Simulation summary

| Crystal | Symmetry | System | Method | Remark | Result |
|---|---|---|---|---|---|
| CHF3 adsorbate on Si(111) with a complete Si–Cl termination layer | - | molecular adsorption, coverage 0.87 nm⁻² | rev-vdW-DF2//r2SCAN+rVV10 | not checked against measurements | adsorption energy (negative if bound) -0.13 eV |
| amorphous phase of In-Ga-Zn-O with 2:3:1 cation stoichiometry | - | O atom (bonded to 2 In and 1 Ga at 1.78 to 2.18 Å), undefected host, quenched structure no. 5 | LAK on r2SCAN geometries | such values missed their lab check; a learned potential made the glass | quadrupole coupling C_Q of ¹⁷O 4.88 MHz |
| corundum (alumina) | - | Se substituting for O, charge +1, spin 1/2, about C2 symmetry, nucleus: O with 4 Al at 1.89 to 2.05 Å, 2.72 Å from the atom with the most spin, mean of 2 alike | PBEsol on HSE06 geometries | this charge is never the stable one | isotropic ¹⁷O hyperfine coupling a -26.6 MHz; axial ¹⁷O hyperfine coupling b (A∥ = a + 2b) -13.5 MHz; quadrupole coupling eQVzz/h of ¹⁷O 1.92 MHz; net spin on the atom (in its Voronoi cell) 0.088 electrons |
| alpha-quartz SiO2 | P3221 | vacancy of O next to interstitial H, net spin 0 μB at charge +1 and 1 μB at charge 0 | HISS | one charge is never the lowest (negative U); this method missed its lab check | transition level above valence band (+1/0) 5.98 eV; transition level below conduction band (+1/0) 2.99 eV |